According to DFT (PBEsol), the band of the rock of CH3 bonded to N (the 2nd highest in wavenumber of 3 such; 3 modes per cell) at the reacting site after the step Ge-H* + Hf(NMe2)4 → Ge-Hf(NMe2)3* + HNMe2 on H/Ge(111) at 1 ML coverage (one H atop each surface Ge) (1.2 nm² surface cell) (remark: not checked against measurements; the product may have lower forms) has an out-of-plane IR intensity per cell of 3.6 km/mol.

According to r2SCAN+rVV10, the band of the symmetric Si-C stretch of CH3 bonded to Si (mixed with the symmetric Si-O stretch of O bonded to two Si; one mode per cell) at the reacting site after the step O-H* + SiMe3(NMe2) → O-SiMe3* + HNMe2 on Si(100)-2×1 saturated with one OH and one H per dimer (OH groups aligned on one side of the row) (1.2 nm² surface cell) (remark: not checked against measurements; the product may have lower forms) has an out-of-plane IR intensity per cell of 0.7 km/mol.

According to rev-vdW-DF2, the band of the bend of OH bonded to Si (mixed with the Si-O stretch of OH bonded to Si; motion of the slab's own bonds; the higher in wavenumber of 2 such; one mode per cell) at the reacting site before the step O-MoOCl3* + H2O → O-MoOCl2(OH)* + HCl (earlier: MoOCl4 binds at O-H and loses Cl as HCl) on SiO2(101) (α-cristobalite, 4.9 single silanols/nm²) (1.6 nm² surface cell) (remark: not checked against measurements) has an out-of-plane IR intensity per cell of 100 km/mol.

At the DFT (PBEsol) level, the band of the Hf-O stretch of OH bonded to Hf (mixed with the bend of OH bonded to Hf; 2 modes per cell) at the reacting site before the step O-H* + MoO2Cl2 → O-MoO2Cl* + HCl on OH-terminated amorphous HfO2 (6.7 OH nm⁻²) (1.2 nm² surface cell) (remark: not checked against measurements; one small patch, and a learned potential made the glass) shows an out-of-plane IR intensity per cell of 59 km/mol.

According to r2SCAN+rVV10, the band of the Zn-C stretch of CH2 bonded to C and Zn (one mode per cell) at the reacting site after the step ZnEt2 → ZnEt* + Et* on bare ruthenium (0001) substrate (1.0 nm² surface cell) (remark: not checked against measurements; the product may have lower forms) has an out-of-plane IR intensity per cell of 5.5 km/mol.

At the DFT (PBEsol) level, the band of the Si-O stretch of OH bonded to Si (mixed with the bend of OH bonded to Si; motion of the slab's own bonds; the higher in wavenumber of 2 such; 3 modes per cell) at the reacting site before the step O-H* + HfCl4 → O-HfCl3* + HCl on Si0.5Ge0.5(100) with OH at each dimer's Si site and H at its Ge site, arranged on alternate sides of the dimer row (1.2 nm² surface cell) (remark: not checked against measurements; one random arrangement of the alloy) shows an out-of-plane IR intensity per cell of 4.4 km/mol.

According to DFT (PBEsol), the band of the antisymmetric deformation of CH3 bonded to Si (mixed with the antisymmetric deformation of CH3 bonded to N; umbrella of CH3 bonded to N; 7 modes per cell) at the reacting site after the step SiMe3(NMe2) → SiMe3* + NMe2* on Mo(110) covered by half a monolayer of O in 3-fold hollow sites with (2×1) periodicity (1.1 nm² surface cell) (remark: not checked against measurements; the product may have lower forms) has an out-of-plane IR intensity per cell of 7.9 km/mol.

According to DFT (PBEsol), the band of the torsion of OH bonded to Ti (the lower in wavenumber of 2 such; 2 modes per cell) on anatase TiO2(001) surface carrying 4.7 terminal OH groups per nm² (1.3 nm² surface cell) (remark: not checked against measurements; the real surface's full reconstruction is left out) has an out-of-plane IR intensity per cell of 68 km/mol.